Simulation summary

compound  system  method  remark  result
α-AlF3(01-12) at its fivefold site  top Al atom (originally bonded to 5 F) carrying 2 SCH3 (the surface has 2 F fewer), 1.92 nm² cell  r2SCAN+rVV10  a state may be metastable  Al Bader charge 2.57 e; total Bader charge of the ligands -1.45 e; outward displacement of the Al atom 0.24 angstrom; minimum bond length of the Al atom to the surface 1.80 angstrom; remaining back-bond count of the Al atom to the surface 4
pristine α-Al2O3(0001)  top Al atom (originally bonded to 3 O) carrying 3 Cl and 2 PMe3 (the surface has 3 H on its O atoms), surface unit cell of 1.37 nm²  r2SCAN+rVV10  a state may be metastable  Al Bader charge 2.38 e; total Bader charge of the ligands -2.37 e; outward displacement of the Al atom 3.56 angstrom; remaining back-bond count of the Al atom to the surface 0.0